Simulation summary

Zr4Co3Ir (space group Pmmm)
functional: r²SCAN
states at the Fermi level: 0.58 per eV per atom